Calculations on Ce3AmZr4O14 (R-3m) with r2SCAN+U yield a m$_{e}$* (DOS) of 6.0 m₀, a N$_{c}$ at 300 K of 3.7e+20 cm^-3, an E(next same-spin CB) − E(lowest CB) of 1.34 eV, an absolute energy difference between the majority- and minority-spin conduction band edges of 1.46 eV, a valence band DOS mass of 20 m₀ and an effective valence band density of states (300 K) of 2.3e+21 cm^-3.